DFT results

We ran BEEF-vdW on CaAlLaAg (#99) and found that its E_f is -0.29 eV per atom.
We ran r2SCAN on CV₂ (#164) (+3% strain along the [0001] axis, no transverse cell relaxation) and found that its mean nearest-neighbour (NN) spacing is 2.028 Å, its shortest V–X distance (X in the first shell) is 2.028 Å and its maximum first-shell V–neighbour separation r_max is 2.028 Å.
We ran AM05 on PtAuAgZn (#99) and found that its computed bandgap is 0.00 eV.
We ran HSE06 on ScZrCu6 (P4/mmm) and found that its computed bandgap is 0.00 eV.
When Ba₂NiCu (#160) is calculated with rSCAN, the near-Fermi-level density of states (DOS, window half-width ≈ 0.2 eV) is 0.983 states/eV per atom and the mean magnitude of the group velocity on the Fermi surface is 2.818 10⁵ m/s.
When Nb₄Ge₃Sn (#6) is calculated with r2SCAN, the lowest optical phonon frequency at Γ (imaginary shown as negative) is -90.26 cm⁻¹.
We ran r2SCAN on ZrPtPdIn (#216) and found that its near-Fermi-level density of states (DOS, window half-width ≈ 0.2 eV) is 0.589 states/eV per atom, its mean magnitude of the group velocity on the Fermi surface is 4.780 10⁵ m/s, its isotropically averaged Drude plasma energy is 4.589 eV and its mean ρ_0 × λ over crystal directions is 12.11 10⁻¹⁶ Ω m².
When LiSe₅S₃ (#1) is calculated with LDA, the E_f is -0.17 eV per atom.
When W₂GaP (#99) is calculated with r2SCAN, the E_f is -0.06 eV per atom.
When Zn4Se3Te (P3m1) is calculated with r2SCAN, the density is 5.374 g/cm^3, the mean nearest-neighbour (NN) spacing is 2.475 Å, the a is 4.082 Å, the unit-cell edge length c is 13.41 Å and the average of the 4 shortest interatomic distances from the Zn site is 2.506 Å.
When NiAuAl₂ (#160) is calculated with LDA, the near-Fermi-level density of states (DOS, window half-width ≈ 0.2 eV) is 0.482 states/eV per atom and the mean magnitude of the group velocity on the Fermi surface is 5.326 10⁵ m/s.
We ran r2SCAN on CuCdGaS₃ (#8) (remark: without LO-TO splitting) and found that its highest optical phonon frequency at Γ is 371 cm⁻¹.